Compound & System & Method & Remark & Result \\
\hline
cubic PbSe (100) with a cubic HfRu (110) overlayer & - & r2SCAN+rVV10 & this method failed a lab check: work of separation & ideal work of separation 2.26 J/m2 \\
cubic SrS (100) with a hexagonal WC (10-10) overlayer & - & r2SCAN+rVV10 & - & smallest cross-interface atomic separation 1.84 Å; interface dipole barrier 2.04 eV \\
P-4m2 Ga2AsP(100) [zincblende (110)] on I-42m Zr3GeO8(101) & - & r2SCAN+rVV10 & - & ideal work of separation 1.05 J/m2; smallest cross-interface atomic separation 1.91 Å; interface dipole barrier 0.81 eV \\
Mn substituting for Al or In at the In$_{0.5}$Al$_{0.5}$As/InP(001) interface & 1.43 × 10¹⁴ atoms per square centimeter & DFT-r2SCAN & - & E$_{rel}$ (In site, InP interior, main interface site = 0) 0.03 eV; energy at the In site in the seventh atomic layer of InP relative to the main interface site 0.03 eV; energy on the In site in the third InP atomic layer relative to the main interface site 0.00 eV; energy on the In site in the first atomic layer of InP relative to the main interface site 0.01 eV; relative energy (Al site in the 2nd atomic layer of In$_{0.5}$Al$_{0.5}$As vs. main interface site) 0.03 eV; E$_{rel}$ (In site, In$_{0.5}$Al$_{0.5}$As interior, main interface site = 0) 0.10 eV \\
cubic GaP (110) with a monoclinic Ga$_{2}$Se$_{3}$ (010) overlayer & - & r2SCAN+rVV10 & - & ideal work of separation 1.39 J/m2; smallest cross-interface atomic separation 2.32 Å; interface dipole barrier -0.53 eV \\
Fd-3m SrPd2(100) on P4/nmm CaHBr(001) & - & r2SCAN+rVV10 & - & smallest cross-interface atomic separation 2.77 Å; interface dipole barrier 0.49 eV \\
cubic CdS (110)/tetragonal CdSnP$_{2}$ (110) heterostructure & - & DFT-HSE06 & not checked against measurements & VBO (CdS − CdSnP$_{2}$) -0.99 eV; CBO (CdS − CdSnP$_{2}$) -0.09 eV \\
ErGa$_{2}$/ZnO (10-10) contact & - & r2SCAN with HSE06 band edges & this method failed its lab check; 4f levels left out & electron barrier height -0.28 eV; hole barrier height 2.78 eV \\
I4/mmm Pt2Si(101) on Pnma MoO3(100) & - & r2SCAN+rVV10 with HSE06 band edges & this method failed a lab check: a barrier's change between two metals on one substrate & electron barrier height 0.27 eV; hole barrier height 2.93 eV \\
trigonal HfTe$_{2}$ (0001)/rhombohedral ScAlCO (01-12) interface & - & r2SCAN+rVV10 with HSE06 band edges & this method failed a lab check: a barrier's change between two metals on one substrate & electron barrier height 1.05 eV; hole barrier height 0.12 eV \\
VPt$_{2}$/AlN (0001) contact & - & r2SCAN with HSE06 band edges & this method failed its lab check & electron barrier height 3.15 eV; hole barrier height 2.46 eV \\
tetragonal HgCdTe$_{2}$ (100) [zincblende (110)] with a cubic ZrMo$_{2}$ (110) overlayer & - & r2SCAN+rVV10 & this method failed a lab check: work of separation & ideal work of separation 2.46 J/m2 \\
cubic GaN (110) with a cubic Ir (110) overlayer & - & r2SCAN+rVV10 & this method failed a lab check: work of separation & ideal work of separation 2.88 J/m2 \\
GeSn (3.125% Sn)/SiGe (87.5% Ge) heterostructure grown on Ge(001) & - & HSE06 + spin-orbit coupling & - & CBO (Si$_{0.125}$Ge$_{0.875}$ − Ge$_{0.96875}$Sn$_{0.03125}$) 0.051 eV; VBO (Ge$_{0.96875}$Sn$_{0.03125}$ − Si$_{0.125}$Ge$_{0.875}$) 0.147 eV; calculated band gap of Ge$_{0.96875}$Sn$_{0.03125}$ 0.614 eV; calculated band gap of Si$_{0.125}$Ge$_{0.875}$ 0.811 eV \\
interface between Ta$_{0.7}$Ho$_{0.3}$O$_{2.2}$ and Ge & - & dielectric-dependent PBE0 & a learned potential made the glass; this method failed its lab check; 4f levels left out & calculated band gap of the dielectric 5.767 eV \\
TiSi$_{2}$/c-BN (001) contact & - & DFT-r2SCAN & - & γ$_{int}$ 3.75 J/m2 \\
orthorhombic Bi$_{2}$TeO$_{6}$ (010) with a pyrochlore Ca$_{2}$Ta$_{2}$O$_{7}$ (100) overlayer & - & r2SCAN+rVV10 & - & ideal work of separation 1.56 J/m2; smallest cross-interface atomic separation 2.14 Å; interface dipole barrier 0.96 eV \\
Au/O-terminated diamond (110) contact & - & DFT-r2SCAN & - & γ$_{int}$ 2.79 J/m2 \\
spinel ZnCr$_{2}$O$_{4}$ (110) with an orthorhombic Ag$_{2}$SO$_{4}$ (011) overlayer & - & r2SCAN+rVV10 & - & ideal work of separation 1.56 J/m2; smallest cross-interface atomic separation 2.03 Å; interface dipole barrier -0.61 eV \\
PtAl2 on 3C-SiC(001) & - & DFT-r2SCAN & - & γ$_{int}$ 1.45 J/m2 \\
Y impurity at the Ni site of the NiSi(100)/Si(111) heterointerface & 1.3 × 10¹⁴ atoms per square centimeter & DFT-r2SCAN & another sort of site lies lower; a lone dopant may differ; an idealized interface; this method failed its lab check & n-type Schottky barrier Φ$_{Bn}$ 0.25 eV; Schottky barrier height to p-type material, φ$_{Bp}$ 0.52 eV \\
ferroelectric orthorhombic ZrO$_{2}$ (110)/cubic BN (110) heterostructure & - & r2SCAN+rVV10 with HSE06 band edges & - & VBO (ZrO$_{2}$ − BN) -2.21 eV; CBO (ZrO$_{2}$ − BN) -2.50 eV \\
Ge substituting for Ga or In at the In$_{0.5}$Ga$_{0.5}$As/InP(001) interface & 1.43 × 10¹⁴ atoms per square centimeter & DFT-r2SCAN & - & E$_{rel}$ (Ga site, In$_{0.5}$Ga$_{0.5}$As interior, main interface site = 0) 0.01 eV; E$_{rel}$ (In site, In$_{0.5}$Ga$_{0.5}$As interior, main interface site = 0) -0.03 eV \\
tetragonal ZnSiAs$_{2}$ (110) with a fluorite-type NiSi$_{2}$ (110) overlayer & - & r2SCAN+rVV10 & this method failed a lab check: work of separation & ideal work of separation 1.54 J/m2 \\
orthorhombic ScAlO$_{3}$ (110)/rhombohedral Ga$_{2}$O$_{3}$ (0001) heterostructure & - & r2SCAN+rVV10 with HSE06 band edges & - & VBO (ScAlO$_{3}$ − Ga$_{2}$O$_{3}$) -0.29 eV; CBO (ScAlO$_{3}$ − Ga$_{2}$O$_{3}$) 1.61 eV \\
interface between crystalline YZrN$_{2}$ and Al$_{2}$O$_{3}$, with 4.5 interfacial O atoms per nm² & - & DFT-r2SCAN & a learned potential made the glass & electrode work function (WF) after interface cleavage 4.606 eV \\
Ag (111) on Li$_{3}$PO$_{4}$ (010) & - & r2SCAN+rVV10 & this method failed a lab check: a work of adhesion's change between two substrates & ideal work of separation 0.53 J/m2; work of adhesion W$_{ad}$ (at most 2γ_metal) 0.53 J/m2; Young's contact angle 125 deg \\
Cu on BAs(001) & - & r2SCAN with HSE06 band edges & this method failed a lab check: a barrier's change between two contacts on one III–V crystal; this method failed a lab check: a barrier's change between two nitrides or other such compounds on Si or Ge & electron barrier height 1.43 eV; hole barrier height 0.33 eV \\
monolayer InSe on NiTe2 & - & r2SCAN+rVV10 & - & unrelaxed W$_{sep}$ 0.250 J/m2; interfacial spacing 3.456 Å; contact work function 4.654 eV; vacuum-level shift ΔE$_{vac}$ upon sheet adsorption -0.049 eV \\
rhombohedral CaSnF$_{6}$ (01-12)/monoclinic InGa$_{3}$N$_{4}$ (010) [wurtzite (11-20)] heterostructure & - & r2SCAN+rVV10 with HSE06 band edges & - & VBO (CaSnF$_{6}$ − InGa$_{3}$N$_{4}$) -4.29 eV; CBO (CaSnF$_{6}$ − InGa$_{3}$N$_{4}$) 1.49 eV \\
orthorhombic antiperovskite Ca$_{3}$AsN (100) with a cubic ZrC (100) overlayer & - & r2SCAN+rVV10 & - & smallest cross-interface atomic separation 2.62 Å; interface dipole barrier 1.72 eV \\
orthorhombic CaAg (010)/monoclinic As$_{2}$Se$_{3}$ (010) interface & - & r2SCAN+rVV10 with HSE06 band edges & this method failed a lab check: a barrier's change between two metals on one substrate & electron barrier height 0.98 eV; hole barrier height 0.99 eV \\